Simulation summary

TaNb3As2Bi2 (Cm, no. 8) | PET-OMat-S (machine-learned potential) | formation energy: -0.1 eV per atom
SrAl2ZrO6 (R32, no. 155) | PBE (remark: doubtful: it includes the strain energy of another functional's geometry) | formation energy: -3.0 eV per atom
Be3ZnO4 (Amm2) | r2SCAN (remark: doubtful: it includes the strain energy of another functional's geometry) | formation energy: -2.5 eV per atom
Cs2LiSbI6 (P4/mmm, no. 123) | PBEsol (remark: doubtful: it includes the strain energy of another functional's geometry) | formation energy: -1.2 eV per atom